DFT results

HSE06 with spin-orbit coupling where it matters, at 300 K predicts that AgMgBeAlTe4 [I-4] has a HSE06 density-of-states hole mass mdh of 0.54 m_0. HSE06 with spin-orbit coupling where it matters, at 300 K predicts that zinc silicon phosphide [Pna21] has a HSE06 density-of-states hole mass mdh of 0.62 m_0. HSE06 with spin-orbit coupling where it matters, at 300 K gives ZnInAl4As5Te [Pmn21] a HSE06 density-of-states hole mass mdh of 0.54 m_0. HSE06 with spin-orbit coupling where it matters, at 300 K predicts that ZnBe3Se4 [C2] has a HSE06 density-of-states hole mass mdh of 0.81 m_0. HSE06 with spin-orbit coupling where it matters, at 300 K gives AgMgBeAlSe4 [I-4] a HSE06 density-of-states hole mass mdh of 1.41 m_0. HSE06 with spin-orbit coupling where it matters, at 300 K predicts that aluminum telluride [Cmc21] (carriers: holes) has a HSE06 density-of-states hole mass mdh of 0.78 m_0. HSE06 with spin-orbit coupling where it matters, at 300 K gives Mg2BeTe3 [Cmc21] (carriers: holes) a HSE06 density-of-states hole mass mdh of 0.97 m_0. HSE06 with spin-orbit coupling where it matters, at 300 K gives Cu2BeSiTeSe3 [Pc] (carriers: holes) a HSE06 density-of-states hole mass mdh of 0.51 m_0.